DFT results

At the r2SCAN+rVV10//rev-vdW-DF2 level, an adlayer of vtms on Al-terminated θ-CuAl2(001) (1.83 nm² cell, vtms: vinyltrimethylsilane, SiC5H12) (remark: not checked against measurements) shows a mean adsorption energy per adsorbate (negative if bound) (0.5 per nm²) of -1.66 eV, a mean adsorption energy per adsorbate (negative if bound) (1.1 per nm²) of -1.71 eV, a mean adsorption energy per adsorbate (negative if bound) (1.6 per nm²) of -1.73 eV, a mean adsorption energy per adsorbate (negative if bound) (2.2 per nm²) of -1.73 eV and a mean adsorption energy per adsorbate (negative if bound) (2.7 per nm²) of -1.70 eV. According to r2SCAN+rVV10, Ti(OiPr)4 adsorbed on Ru(0001), with a quarter layer of O in hcp hollows (2×2) (coverage 0.57 per nm², intact) (remark: not checked against measurements) has an adsorption energy (negative if bound) of -2.71 eV. According to r2SCAN-D4//ωB97X-D3(BJ), the gas-phase dissociative electron attachment e⁻ + CHBrI → CBrI⁻ + H (remark: not checked against measurements) has a thermochemical threshold energy at 0 K of 1.61 eV. According to HSE06, V_O defect in the interface region of a-Al₂O₃ on a-SiO₂ (2.1 Å into the amorphous Al2O3 from interface 2, at a site bonded to 3 Al) (remark: one site in one model; a metastable level; the glass itself may hold the carrier; this method missed its lab check; includes rebonding) has a vertical level above valence band of amorphous Al2O3 (charge -1 to -2) of 6.24 eV, a relaxation energy after the vertical transition (charge -1 to -2) of 1.09 eV, a vertical level above valence band of amorphous Al2O3 (charge -2 to -1) of 3.86 eV, a relaxation energy after the vertical transition (charge -2 to -1) of 1.30 eV and a mass-weighted displacement ΔQ between the charge states (-1/-2) of 4.1 amu^½ Å.